DFT results

According to optB88-vdW//rev-vdW-DF2, the reaction NiCp(NO)* → Ni(cyclo[CCHCHCHCH])(NO)* + H* on Si-terminated NiSi2(111) precovered with 5.2 I per nm² (1.15 nm² cell) (remark: the same calculation in rev-vdW-DF2 missed its lab check on clean surfaces' barriers; an adsorbed state may be short-lived) has an activation barrier from the adsorbed reactant of 1.33 eV.